DFT results

Formula	Space group	Case	Theory	Nearest-neighbor Pt-Si distance (charge state +1) [Å]	Nearest-neighbor Pt-Si distance (charge state -1) [Å]	Nearest-neighbor Pt-Si distance (charge state -2) [Å]
FeSi-type RuSi	P213	interstitial Pt	r²SCAN	2.17	2.18	2.17